First-principles data

Within r²SCAN+rVV10, C4H6N2O6 (space group P-1) is found to have a stiffness coefficient c11 of 48.3 GPa, a stiffness coefficient c12 of 15.8 GPa, a stiffness coefficient c13 of 17.1 GPa, a stiffness coefficient c22 of 39.1 GPa, a stiffness coefficient c23 of 22.2 GPa and a stiffness coefficient c33 of 20.9 GPa.
La2Fe2Ga2C (space group C2/m) was studied in r²SCAN, where its D(E_F) equals 0.25 per eV per atom.
K3PoF (space group Pm-3m) was studied in r²SCAN+rVV10, where its avg. Bader charge (K) equals 0.79 e, its avg. Bader charge (Po) equals -1.49 e and its avg. Bader charge (F) equals -0.88 e.
double perovskite OsScCa₂O₆ was studied in r²SCAN, where its splitting between the top valence band and the next same-spin band equals 0.20 eV.
Within r²SCAN, Cs₃As₂F₉ (space group P3̄m1, trigonal) is found to have an electron DOS effective mass of 2.0 m₀, an effective density of states at the conduction band edge at 300 K of 6.8e+19 cm⁻³, a gap to the next-higher conduction band of 0.00 eV, a hole effective mass m_p* of 1.1 m₀, a hole DOS effective mass of 1.3 m₀ and an effective valence band density of states (300 K) of 3.6e+19 cm⁻³.
Within r²SCAN, In₂Au₃Pd₃ (space group Pmmm, orthorhombic) is found to have a bulk modulus B_0 of 148 GPa.
Sm2OSeF2 (space group P63/m) was studied in HSE (remark: 4f levels left out), where its calculated bandgap equals 3.73 eV.
Cr₂PdNa₃S₆ (space group C2/m, monoclinic) was studied in r²SCAN, where its magnetic moment equals 0.00 Bohr magnetons per atom.